1. tetragonal Zn4Pt5W (110) surface in P4/mmm, tetragonal, film thickness 5.9 Å: DFT-r2SCAN surface energy γ 2.0 J m-2
2. monoclinic Al2GaIn2As5 (100) surface in C2, monoclinic, film thickness 9.2 Å: DFT-r2SCAN surface energy γ 1.0 J m-2
3. CoCu in R-3m, (10-11) surface, 4.3 Å film: DFT-HSE06 (remark: doubtful: it includes the strain energy of another functional's geometry) surface energy γ 1.7 J m-2
4. rhombohedral Al4Pt2Mn (0001) surface in R-3m, rhombohedral, film thickness 13.5 Å: MACE-MPA-0 (machine-learned potential) surface energy γ 1.4 J m-2
5. monoclinic Mo5Nb (010) surface in C2/m, monoclinic, film thickness 4.5 Å: WC (remark: doubtful: it includes the strain energy of another functional's geometry) surface energy γ 3.1 J m-2
6. MgCdS2 in R3m, (11-20) surface, 4.1 Å film: DFT-r2SCAN surface energy γ 0.5 J m-2
7. orthorhombic CuRbO2 (100) surface in Cmcm, orthorhombic, film thickness 4.9 Å: DFT (LDA) (remark: doubtful: it includes the strain energy of another functional's geometry) surface energy γ 0.2 J m-2
8. TiVWMn in F-43m, (110) surface, 10.6 Å film: DFT-PBEsol surface energy γ 2.9 J m-2
9. tetragonal Pt3Rh (100) surface in I4/mmm, tetragonal, film thickness 3.9 Å: HSE12s (remark: doubtful: it includes the strain energy of another functional's geometry) surface energy γ 2.2 J m-2
10. tetragonal PdSrSb (100) surface in I41md, tetragonal, film thickness 9.0 Å: DFT-HSE06 (remark: doubtful: it includes the strain energy of another functional's geometry) surface energy γ 0.9 J m-2
11. trigonal Y3As2Bi (10-10) surface in P-3m1, trigonal, film thickness 14.3 Å: WC (remark: doubtful: it includes the strain energy of another functional's geometry) surface energy γ 1.6 J m-2
12. tetragonal InFe2Ti (110) surface in P4/mmm, tetragonal, film thickness 6.4 Å: BEEF-vdW (remark: doubtful: it includes the strain energy of another functional's geometry) surface energy γ 1.5 J m-2
13. monoclinic AlCuAg (010) surface in P21/m, monoclinic, film thickness 11.0 Å: WC (remark: doubtful: it includes the strain energy of another functional's geometry) surface energy γ 1.2 J m-2
14. rhombohedral USrO4 (11-20) surface in R-3m, rhombohedral, film thickness 3.9 Å: DFT-HSE06 surface energy γ 0.6 J m-2
15. tetragonal CuPdSrGe2 (100) surface in I-4m2, tetragonal, film thickness 6.5 Å: BEEF-vdW (remark: doubtful: it includes the strain energy of another functional's geometry) surface energy γ 0.9 J m-2
16. orthorhombic Al2InNP2 (100) surface in Imm2, orthorhombic, film thickness 3.8 Å: DFT-HSE06 surface energy γ 0.7 J m-2